First-principles data

We ran vdW-DF3-opt2 on a Te substitutional on Sb ($\mathrm{Te_{Sb}}$) (8-fold site) in NaInSb (space group P1) (1 of 12 replaced) (remark: doubtful: it includes the strain energy of another functional's geometry) and found that its substitution energy E$_{sub}$ is -0.47 eV.